Computed values

With HSE, we obtain for the (010) surface of Ag3Zn3Al2 (C2/m) (6.9 Å film) an electronic DOS in a window of about ±0.2 eV centered on the Fermi energy of 0.284 states/eV per atom.